[RPBE] Si-doped Σ5 (210)[001] symmetric tilt grain boundary in fcc Al, solute coverage of 1.12 nm⁻² (remark: the same calculation in r2SCAN missed its lab check): min. E_seg, E(most stable segregation site) − E(most stable site in bulk Al) = -0.26 eV